Computed values

Calculations on intermetallic SrPd2Zn4 (P42/mnm) with DFT-r2SCAN yield a net spin moment of 0.0 Bohr magnetons per atom.